Calculated properties

compound & case & theory & remark & electronic energy of the intermediate relative to the separated reactants (adduct) [kJ/mol] \\
\hline
B–O bond cleavage in BF2-OSi(OH)3 (a borosilicate glass cluster model) by H3PO4 in aqueous solution & 3 further explicit waters, etchant at 1 mol/L, associative path & ωB97M-V/SMD//B3LYP-D4 & this method missed its lab check & -113.0 \\